crystal, space group, case, functional, result
Cs₂IF, "R3̄m, No. 166", -, DFT (r2SCAN), magnetic moment 0.0 μB per atom
Zn2GaMoN4, Pmn21, -, DFT (r2SCAN), magnetic moment 0.0 μB per atom
NiB₃, "I4/mmm, No. 139", -, DFT (r2SCAN), formation energy 0.2 eV per atom
boron bismuthide, "P1̄, No. 2", -, r2SCAN+rVV10, density 8.34 g/cm³; energy above competing phases 121 meV/atom; cohesive energy 4.30 eV/atom; states at Fermi level 0.21 per eV per atom
RbKMnV₂O₇, "P4₂/mnm, No. 136", -, r2SCAN+U, shear modulus 16 GPa; Young's modulus 43 GPa
BaSrIn4, Imm2, -, the RPA on formation and cohesion (on r2SCAN's orbitals), cohesive energy by the RPA 2.71 eV per atom
AuBO2, P21, -, DFT (r2SCAN), formation energy -1.6 eV per atom
KAl₂SbO₆, "C2/m, No. 12", no spin, DFT (r2SCAN), density 3.56 g/cm³; cohesive energy 5.24 eV/atom
CuZn₂O₃, "Imm2, No. 44", -, DFT (r2SCAN), calculated band gap 0.9 eV
ordered CuTiTa₀.₈Nb₀.₂O₅, "P2₁, No. 4", -, DFT (r2SCAN), bulk modulus 76 GPa
V₃Tc₃MnRu, "P4mm, No. 99", -, r2SCAN+rVV10, density 9.26 g/cm³; energy above competing phases 22 meV/atom; cohesive energy 5.96 eV/atom; states at Fermi level 0.61 per eV per atom
Bi2InTe3, P-3m1, -, r2SCAN+rVV10, formation energy -0.3 eV per atom
silicon(II) oxide, "Pmna, No. 53", -, hybrid DFT (HSE06), calculated band gap 2.4 eV
KBa₂RuNb₂O₉, "P6₃/mmc, No. 194", -, PBEsol+DMFT at 600 K, "magnetic ions' share of the states at the poorer edge of the gap by DMFT, taken as 0 if there is no gap or a wide band sets it 0.00 %"
SnGe₂O₅, "P3̄, No. 147", -, r2SCAN+rVV10, volume 13 Å³ per atom
Ta2WC3, P-3m1, -, DFT (r2SCAN), bulk modulus 355 GPa